DFT results

Crystal, Space group, Case, Theory, Remark, Result, experiment
Pt2Ni2GeSi3, P4mm, -2% biaxial strain in the (001) plane, DFT-PBE, -, strain normal to the (001) plane 1.736 %, -
Mg2Pd3O8, P63mc, -, PET-OMAD-S (machine-learned potential), -, volume 11.1 Å³ per atom, -
Y2GaAl2N5, "R3m, No. 160", -, DFT (LDA), -, hole mass (harmonic mean over directions) 1.851 m_e, -
BeZnSe2, P3m1, +4.5% shear strain between [1-100] and [0001], PET-OMat-S (machine-learned potential), without LO-TO splitting, highest zone-center phonon 492 cm⁻¹, -
CrWMoO9, P2/m, -, DFT-PBE, -, density of states within about 0.4 eV of the Fermi level 0.273 states/eV per atom, -
silicon carbide, "P3m1, No. 156", -, Tersoff (force field), -, bulk modulus 224 GPa, SiC (phase not stated): bulk modulus 224 GPa
magnesium silicon nitride, "P-6m2, No. 187", -, r2SCAN+D3(BJ), -, volume 12.8 Å³ per atom, -
Si3GeN4SeO, "P1, No. 1", +0.75% biaxial strain in the (100) plane, DFT-r2SCAN, -, volume 13.2 Å³ per atom, -
In3AlN4, C2/m, -, DFT-PBEsol, -, calculated band gap 0.70 eV, -
CrSO6, "I4/mmm, No. 139", at 7.5 GPa, DFT-PBEsol, doubtful, lattice constant a 4.788 Å; lattice constant c 13.58 Å; density 3.842 g/cm³; mean distance to the nearest neighbour 1.620 Å; mean distance from the Cr site to its 6 nearest neighbours 1.785 Å, -
Sn4S5Te2Se, -, sheet, DFT (LDA), -, density of states within about 0.2 eV of the Fermi level 0.173 states/eV per atom, -
Ti2TaMoSi4, "Pmm2, No. 25", -, r2SCAN+rVV10, -, density of states within about 0.2 eV of the Fermi level 0.386 states/eV per atom, -